Calculated properties

| Compound | Space group | System | Functional | Frequency of the lowest Γ-point optical mode (negative values denote imaginary frequencies) [cm-1] |
|---|---|---|---|---|
| NaLiHfF6 | P312 | - | PET-OMat-S (machine-learned potential) | 114.5 |
| ZrPo | P63/mmc | +1.5% uniaxial strain along [1-100] | HSE | 95.08 |
| BiAlBr6 | R-3 | - | SevenNet-0 (machine-learned potential) | 45.83 |
| CuCd2AlTe4 | I-42m | - | GGA-PBEsol | 44.51 |